First-principles data

amorphous InGaZnO4 (cooled at 3 K/ps), Zn atom (bonded to 4 O; 3.65 Å from the defect) at an O vacancy holding one H (charge +1; as H on metal; the missing O was bonded to 2 Ga and 1 Zn; nearest metals Ga at 1.7 Å, Zn at 1.8 Å, Ga at 2.1 Å, Zn at 3.6 Å and In at 3.6 Å) by r2SCAN (remark: such values missed their lab check; a learned potential made the glass; includes a lasting rearrangement of the glass) -> ⁶⁷Zn quadrupolar coupling constant C_Q 27.6 MHz, asymmetry parameter of the nuclear quadrupole interaction 0.69